{"formula": "BeCu2SnTe4", "sg": "I-4", "xc": "DFT-PBEsol", "compression modulus [GPa]": 56}
{"formula": "HfZr3Ru4Sb4", "sg": "P-43m", "xc": "PET-MAD-S 1.6 (machine-learned potential)", "compression modulus [GPa]": 118}
{"formula": "TiV3C4", "sg": "Pmm2", "xc": "PET-MAD-S 1.6 (machine-learned potential)", "compression modulus [GPa]": 193}
{"formula": "AgMg2GaTe4", "sg": "I-42m", "xc": "DFT-PBEsol", "compression modulus [GPa]": 42}